Task: estimate the LAK result for Cs2Li4Br3Cl3 (space group I222).
Answer: mixing enthalpy with respect to P$\bar{4}$m2 CsLi$_2$Br$_3$ and P$\bar{4}$m2 CsLi$_2$Cl$_3$ 5.561 meV atom⁻¹